## Zn$_2$Ge$_2$P$_3$Bi [C2]
N12-SX results
mean atomic volume: 22.1 Å³ per atom